Formula; Case; Theory; Remark; Result
Si(001)-(2×1):Cl; reaction SiH3(g) + Cl* → SiH3Cl(g) (abstraction by a radical) at a surface Ge atom next to Ge, lateral cell area of 2.36 nm²; r2SCAN+rVV10; not checked against measurements; "E_ads before reaction (negative = bound) -0.15 eV; E_rxn (separated products vs. separated reactants) -1.01 eV; reaction energy ΔE, separated reactants → adsorbed products (before desorption) -1.26 eV; desorption energy of the gaseous product 0.25 eV"
third transition state in the aqueous cleavage of the Si-N bond of Si(OH)-NH at a corner of the cage Si4(NH)6, whose other corners bear H (a cluster model of silicon nitride) by water (helped by H3PO4); "3 further explicit waters, etchant at 1 mol/L, associative path; at this point: Si-O forms"; ωB97M-V/SMD//B3LYP-D4; -; "Si-N Wiberg bond order (bond to the leaving group) 0.52; central Si atomic charge (IAO) 1.76 e; leaving N atom charge (IAO) -0.96 e; WBI(Si–O, forming) 0.07"
O-covered Ru(0001) at a coverage of 23.8 O atoms/nm², starting from the clean surface; reaction O(g) → O(surface), A = 0.76 nm² per surface cell; RPBE//r2SCAN+rVV10; "r2SCAN+rVV10 missed its lab check; a rebuilt layer, which a real surface needn't reach; r2SCAN+rVV10's magnetism here may be an artefact"; mean ΔE_rxn from zero up to this coverage -4.15 eV
an isolated pair of neutral B and Sc atoms; lowest electronic state found, spin-unrestricted; scalar-relativistic r2SCAN; -; "difference between the numbers of majority- and minority-spin electrons at 0.1 Å 2; difference between the numbers of majority- and minority-spin electrons at 0.125 Å 2; difference between the numbers of majority- and minority-spin electrons at 0.15 Å 2; difference between the numbers of majority- and minority-spin electrons at 0.2 Å 2; difference between the numbers of majority- and minority-spin electrons at 0.25 Å 0.00; difference between the numbers of majority- and minority-spin electrons at 0.3 Å 0.00"